Computed values

SnCdAsP (Cc), Mössbauer hyperfine parameters of 119Sn by r²SCAN+rVV10 => Sn Mössbauer shift δ (w.r.t. CaSnO3 or SnO2) 1.70 mm/s, nuclear quadrupole splitting of Sn -0.03 mm/s, Sn-site Vzz 0.29 ×10²¹ V/m², quadrupole asymmetry parameter for tin 0.86
SnNi2Ba (R-3m), Mössbauer hyperfine parameters of 119Sn by r2SCAN => Sn Mössbauer shift δ (w.r.t. CaSnO3 or SnO2) 1.56 mm/s, nuclear quadrupole splitting of Sn -1.58 mm/s, Sn-site Vzz 19.0 ×10²¹ V/m², quadrupole asymmetry parameter for tin 0.00
SnCsIBr2 perovskite (P4/mmm), Mössbauer hyperfine parameters of 119Sn by r²SCAN+rVV10 => Sn Mössbauer shift δ (w.r.t. CaSnO3 or SnO2) 3.93 mm/s, nuclear quadrupole splitting of Sn 0.15 mm/s, Sn-site Vzz -1.81 ×10²¹ V/m², quadrupole asymmetry parameter for tin 0.00
Sn2Ru2Mg (P4/mbm), Mössbauer hyperfine parameters of 119Sn by r2SCAN => Sn Mössbauer shift δ (w.r.t. CaSnO3 or SnO2) 1.44 mm/s, nuclear quadrupole splitting of Sn 0.90 mm/s, Sn-site Vzz -10.8 ×10²¹ V/m², quadrupole asymmetry parameter for tin 0.24
NaSnBrCl2 (P21/m), 119Sn Mössbauer spectrum by r²SCAN+rVV10 => Sn Mössbauer shift δ (w.r.t. CaSnO3 or SnO2) 4.00 mm/s, nuclear quadrupole splitting of Sn 0.93 mm/s, Sn-site Vzz -10.6 ×10²¹ V/m², quadrupole asymmetry parameter for tin 0.59
SnBa4TeI2 (P2/m), Mössbauer hyperfine parameters of 119Sn by r²SCAN+rVV10 => Sn Mössbauer shift δ (w.r.t. CaSnO3 or SnO2) 1.97 mm/s, nuclear quadrupole splitting of Sn -0.32 mm/s, Sn-site Vzz 3.80 ×10²¹ V/m², quadrupole asymmetry parameter for tin 0.17
TiRhSn (P63/mmc), 119Sn Mössbauer spectrum by r2SCAN => Sn Mössbauer shift δ (w.r.t. CaSnO3 or SnO2) 1.46 mm/s, nuclear quadrupole splitting of Sn -1.15 mm/s, Sn-site Vzz 13.8 ×10²¹ V/m², quadrupole asymmetry parameter for tin 0.00
Sn2Ba5As (I4/mcm), Mössbauer hyperfine parameters of 119Sn by r2SCAN => Sn Mössbauer shift δ (w.r.t. CaSnO3 or SnO2) 1.93 mm/s, nuclear quadrupole splitting of Sn -1.60 mm/s, Sn-site Vzz 19.1 ×10²¹ V/m², quadrupole asymmetry parameter for tin 0.29
Sn2ZnBeAs4 (I-42m), Mössbauer hyperfine parameters of 119Sn by r2SCAN => Sn Mössbauer shift δ (w.r.t. CaSnO3 or SnO2) 1.80 mm/s, nuclear quadrupole splitting of Sn 0.16 mm/s, Sn-site Vzz -1.92 ×10²¹ V/m², quadrupole asymmetry parameter for tin 0.00
Sn2ZnNa2S6 (Fdd2), Mössbauer hyperfine parameters of 119Sn by r²SCAN+rVV10 => Sn Mössbauer shift δ (w.r.t. CaSnO3 or SnO2) 1.33 mm/s, nuclear quadrupole splitting of Sn -0.73 mm/s, Sn-site Vzz 8.09 ×10²¹ V/m², quadrupole asymmetry parameter for tin 0.75
LaNiRhSnSb (P4/nmm), 119Sn Mössbauer spectrum by r2SCAN => Sn Mössbauer shift δ (w.r.t. CaSnO3 or SnO2) 1.67 mm/s, nuclear quadrupole splitting of Sn 0.28 mm/s, Sn-site Vzz -3.33 ×10²¹ V/m², quadrupole asymmetry parameter for tin 0.00
SnK5Sb3 (P2_1/c), Mössbauer hyperfine parameters of 119Sn by r²SCAN+rVV10 => Sn Mössbauer shift δ (w.r.t. CaSnO3 or SnO2) 1.88 mm/s, nuclear quadrupole splitting of Sn 0.51 mm/s, Sn-site Vzz -5.65 ×10²¹ V/m², quadrupole asymmetry parameter for tin 0.75
SnCe2Cs3S6 (C2/m), Mössbauer hyperfine parameters of 119Sn by r²SCAN+rVV10 => Sn Mössbauer shift δ (w.r.t. CaSnO3 or SnO2) 3.96 mm/s, nuclear quadrupole splitting of Sn 0.05 mm/s, Sn-site Vzz -0.63 ×10²¹ V/m², quadrupole asymmetry parameter for tin 0.24
SnAu4Sb (C2/m), Mössbauer hyperfine parameters of 119Sn by r2SCAN => Sn Mössbauer shift δ (w.r.t. CaSnO3 or SnO2) 2.54 mm/s, nuclear quadrupole splitting of Sn -0.74 mm/s, Sn-site Vzz 8.88 ×10²¹ V/m², quadrupole asymmetry parameter for tin 0.21
SnPd3Ti (Cmcm), Mössbauer hyperfine parameters of 119Sn by r2SCAN => Sn Mössbauer shift δ (w.r.t. CaSnO3 or SnO2) 1.32 mm/s, nuclear quadrupole splitting of Sn -0.22 mm/s, Sn-site Vzz 2.60 ×10²¹ V/m², quadrupole asymmetry parameter for tin 0.38
SnSr2Te3 (Immm), Mössbauer hyperfine parameters of 119Sn by r²SCAN+rVV10 => Sn Mössbauer shift δ (w.r.t. CaSnO3 or SnO2) 3.78 mm/s, nuclear quadrupole splitting of Sn -0.09 mm/s, Sn-site Vzz 1.03 ×10²¹ V/m², quadrupole asymmetry parameter for tin 0.60
SnGaO2F (P4mm), Mössbauer hyperfine parameters of 119Sn by r2SCAN => Sn Mössbauer shift δ (w.r.t. CaSnO3 or SnO2) 3.46 mm/s, nuclear quadrupole splitting of Sn 1.55 mm/s, Sn-site Vzz -18.7 ×10²¹ V/m², quadrupole asymmetry parameter for tin 0.00
SnIn3Au4Sr2 (P-4m2), Mössbauer hyperfine parameters of 119Sn by r2SCAN => Sn Mössbauer shift δ (w.r.t. CaSnO3 or SnO2) 2.03 mm/s, nuclear quadrupole splitting of Sn 0.69 mm/s, Sn-site Vzz -8.31 ×10²¹ V/m², quadrupole asymmetry parameter for tin 0.00
SnAl3Pt4Sr2 (P-4m2), Mössbauer hyperfine parameters of 119Sn by r2SCAN => Sn Mössbauer shift δ (w.r.t. CaSnO3 or SnO2) 1.63 mm/s, nuclear quadrupole splitting of Sn 0.29 mm/s, Sn-site Vzz -3.53 ×10²¹ V/m², quadrupole asymmetry parameter for tin 0.00
SnCuY3S7 (P6_3), Mössbauer hyperfine parameters of 119Sn by r2SCAN => Sn Mössbauer shift δ (w.r.t. CaSnO3 or SnO2) 1.37 mm/s, nuclear quadrupole splitting of Sn 0.27 mm/s, Sn-site Vzz -3.27 ×10²¹ V/m², quadrupole asymmetry parameter for tin 0.00
SnIrSr5N2 (P4/mmm), Mössbauer hyperfine parameters of 119Sn by r²SCAN+rVV10 => Sn Mössbauer shift δ (w.r.t. CaSnO3 or SnO2) 1.75 mm/s, nuclear quadrupole splitting of Sn -0.33 mm/s, Sn-site Vzz 3.98 ×10²¹ V/m², quadrupole asymmetry parameter for tin 0.00
SnAg2BaSb2 (P-3m1), Mössbauer hyperfine parameters of 119Sn by r²SCAN+rVV10 => Sn Mössbauer shift δ (w.r.t. CaSnO3 or SnO2) 3.46 mm/s, nuclear quadrupole splitting of Sn 0.25 mm/s, Sn-site Vzz -3.04 ×10²¹ V/m², quadrupole asymmetry parameter for tin 0.00
SnBiAs2 (R3m), 119Sn Mössbauer spectrum by r²SCAN+rVV10 => Sn Mössbauer shift δ (w.r.t. CaSnO3 or SnO2) 2.52 mm/s
SnCo4Hf (F-43m), Mössbauer hyperfine parameters of 119Sn by r2SCAN => Sn Mössbauer shift δ (w.r.t. CaSnO3 or SnO2) 1.24 mm/s, nuclear quadrupole splitting of Sn 0.00 mm/s
Sn2Ni6P (P-62m), Mössbauer hyperfine parameters of 119Sn by r2SCAN => Sn Mössbauer shift δ (w.r.t. CaSnO3 or SnO2) 1.54 mm/s, nuclear quadrupole splitting of Sn -0.98 mm/s, Sn-site Vzz 11.8 ×10²¹ V/m², quadrupole asymmetry parameter for tin 0.00
Ca2Pt4Al3Sn (P-4m2), 119Sn Mössbauer spectrum by r2SCAN => Sn Mössbauer shift δ (w.r.t. CaSnO3 or SnO2) 1.54 mm/s, nuclear quadrupole splitting of Sn 0.27 mm/s, Sn-site Vzz -3.26 ×10²¹ V/m², quadrupole asymmetry parameter for tin 0.00
SnPdGe (F-43m), Mössbauer hyperfine parameters of 119Sn by r2SCAN => Sn Mössbauer shift δ (w.r.t. CaSnO3 or SnO2) 2.13 mm/s, nuclear quadrupole splitting of Sn 0.00 mm/s
SnY3Te2 (C2/c), Mössbauer hyperfine parameters of 119Sn by r²SCAN+rVV10 => Sn Mössbauer shift δ (w.r.t. CaSnO3 or SnO2) 1.84 mm/s, nuclear quadrupole splitting of Sn 0.15 mm/s, Sn-site Vzz -1.86 ×10²¹ V/m², quadrupole asymmetry parameter for tin 0.17
SnCuSb2 (I-42d), Mössbauer hyperfine parameters of 119Sn by r²SCAN+rVV10 => Sn Mössbauer shift δ (w.r.t. CaSnO3 or SnO2) 2.12 mm/s, nuclear quadrupole splitting of Sn -0.07 mm/s, Sn-site Vzz 0.85 ×10²¹ V/m², quadrupole asymmetry parameter for tin 0.00
SnInLa6 (P4/mmm), Mössbauer hyperfine parameters of 119Sn by r2SCAN => Sn Mössbauer shift δ (w.r.t. CaSnO3 or SnO2) 1.78 mm/s, nuclear quadrupole splitting of Sn -0.02 mm/s, Sn-site Vzz 0.21 ×10²¹ V/m², quadrupole asymmetry parameter for tin 0.00
SnRb2Cl4F2 (C2/m), Mössbauer hyperfine parameters of 119Sn by r²SCAN+rVV10 => Sn Mössbauer shift δ (w.r.t. CaSnO3 or SnO2) 0.32 mm/s, nuclear quadrupole splitting of Sn 0.41 mm/s, Sn-site Vzz -4.94 ×10²¹ V/m², quadrupole asymmetry parameter for tin 0.09
SnYLa (I4/mmm), Mössbauer hyperfine parameters of 119Sn by r2SCAN => Sn Mössbauer shift δ (w.r.t. CaSnO3 or SnO2) 1.78 mm/s, nuclear quadrupole splitting of Sn 0.21 mm/s, Sn-site Vzz -2.50 ×10²¹ V/m², quadrupole asymmetry parameter for tin 0.00